Simulation summary

DFT-PBEsol run on MgTiO3 (space group P4mm) finished: lowest optical phonon frequency at Γ (imaginary shown as negative) = 85.95 cm^-1, average high-frequency dielectric constant = 4.233, mean long-wavelength refractive index = 2.057, birefringence (ne − no) = -0.064 [lab value: MgTiO3 (geikielite (hexagonal), R-3): refractive index = 2.19 (mean index)]